Computed values

| Formula | Space group | Theory | Result |
|---|---|---|---|
| LiCaBiF6 | P-31c | DFT (r2SCAN) | hole mass (in the ab plane) 2.8 m_e; hole mass (along c) 1.6 m_e |
| CsPbPO4 | Pnma | r2SCAN shifted to the HSE06 gap | refractive index at long wavelengths 1.80; electronic permittivity 3.23; refractive index at 589 nm 1.83; birefringence at long wavelengths 0.018; birefringence at 589 nm 0.020; Abbe number 36 |
| MoRhPt2 | Pmm2 | DFT (r2SCAN) | unscreened plasma energy of free electrons 6.47 eV; least unscreened plasma energy over polarisations 4.77 eV; plasmonic quality −ε1/ε2 at 633 nm 0.10; sunlight absorbed by an opaque piece 28 %; daylight through a 10 nm film 7 %; width of hyperbolic range 0.00 eV |
| CrAl3 | Pm-3m | DFT (r2SCAN) | reflectance (450 nm) 58 %; reflectance (550 nm) 61 %; reflectance (633 nm) 55 %; reflectance (650 nm) 56 % |
| Mg14InSn | P4/mmm | DFT (r2SCAN) | permittivity at 633 nm (ε1) -29; permittivity at 633 nm (ε2) 15 |
| LaCu3Si | I4mm | DFT (r2SCAN) | interband ε2 (0.5 eV) 43; interband ε2 (0.75 eV) 36; interband ε2 (1 eV) 24; interband ε2 (1.25 eV) 27; interband ε2 (1.5 eV) 31; interband ε2 (2 eV) 15 |
| MgZrGaAl | Pmmm | DFT (r2SCAN) | mean interband ε2 from 800 to 2500 nm 18 |
| Hf2N2S | P-3m1 | DFT (r2SCAN) | r2SCAN gap without the coupling 1.20 eV |
| Cu3NiBr8 | C2/m | r2SCAN+U+rVV10 | mean Bader basin volume (Cu) 11.8 Å³; mean Bader basin volume (Ni) 11.2 Å³; mean Bader basin volume (Br) 30.6 Å³ |
| Y2Zn3Si | Pmc2_1 | DFT (r2SCAN) | elastic constant (C44) 71.5 GPa; elastic constant (C55) 70.4 GPa; elastic constant (C66) 66.4 GPa |
| ScBi | P63/mmc | r2SCAN+rVV10 | states at the Fermi level 0.20 per eV per atom |
| Ca2SF2 | P-3m1 | DFT (r2SCAN) | distance to the next valence band 0.00 eV |
| Sr2InPbP | P2_1/m | r2SCAN+rVV10 | colour CIELAB (L*) 74; colour CIELAB (a*) -3; colour CIELAB (b*) 5; colour CIELAB (C*) 6 |
| TiPdAuZn | F-43m | DFT (r2SCAN) | shear modulus 27.8 GPa; Young's modulus 78.9 GPa; Poisson ratio 0.42; density 11.2 g/cm³; hydrostatic bulk modulus 160 GPa; universal anisotropy index 7.1 |
| Rb2KTlCl4 | P2/m | r2SCAN+rVV10 | mean Bader basin volume (Rb) 28.4 Å³; mean Bader basin volume (K) 21.8 Å³; mean Bader basin volume (Tl) 33.0 Å³; mean Bader basin volume (Cl) 37.9 Å³ |
| C14H15ClHg2I2N2OS | P-1 | r2SCAN+rVV10 | quadrupole coupling size (S) 32.6 MHz; highest NQR line (S) 16.5 MHz; field gradient Vzz (Cl) 16.4 ×10²¹ V/m²; field gradient's asymmetry (Cl) 0.15; quadrupole coupling size (Cl) 32.4 MHz; highest NQR line (Cl) 16.2 MHz |